First-principles data

At the PBEsol on HSE06 geometries level, a complex of vanadium incorporated on the silicon sublattice and arsenic incorporated on the silicon sublattice in 4H-SiC (4H polytype, charge 0, spin 1, on the hexagonal site of Si and the quasi-cubic site of Si, about Cs symmetry, nucleus: V with 4 C at 2.01 to 2.07 Å, part of the defect and with the most spin) (remark: transition-metal guests' couplings missed their lab check; the orbital term is left out, and may be large) shows an A$_{iso}$(⁵¹V) of -62.4 MHz and a ⁵¹V anisotropic hyperfine coupling constant b (A$_∥$ = A$_{iso}$ + 2b) of 14.3 MHz.